DFT results

Si(001)(2×1)-H, band of the bend of SiH bonded to three Si (4 modes per cell) at the reacting site before the step BH3(g) + H* → BH2* + H2(g) (at a surface Si atom), supercell cross-section 2.4 nm² by r2SCAN+rVV10 => intensity-weighted mean harmonic frequency 628 cm^-1, harmonic frequency with H replaced by D 463 cm^-1